Within DFT-r2SCAN, MgCd4Zn3O8 in Pm, #6 (uniaxial [001] strain of +2.4%) is found to have a longest distance from Zn to its first shell of neighbours of 2.004 Å and a mean transverse strain of -0.956 %.
Cd2ZnTe3 in Imm2, #44 (under biaxial strain of -2% in the (010) plane) was studied in DFT-PBEsol, where its longest distance from Zn to its first shell of neighbours equals 2.628 Å and its strain normal to the (010) plane equals 1.837 %.
Within DFT-PBE, Sr6Ru2ZnO12 in C2/m, #12 (under biaxial strain of +1.5% in the (001) plane) is found to have a longest distance from Zn to its first shell of neighbours of 2.128 Å and a strain normal to the (001) plane of -1.190 %.
Ni5AuZn6 in Pmmm, #47 (uniaxial [100] strain of +1%) was studied in DFT-PBEsol, where its longest distance from Zn to its first shell of neighbours equals 2.866 Å and its mean transverse strain equals -0.384 %.